Calculated properties

crystal & symmetry & method & remark & net magnetization [μ_B/atom] \\
\hline
tetragonal rutile VO$_2$ & - & vdW-DF-C09 & - & 0.33 \\
LaCoRh & Imma & PBEsol & not the ground state & 0.19 \\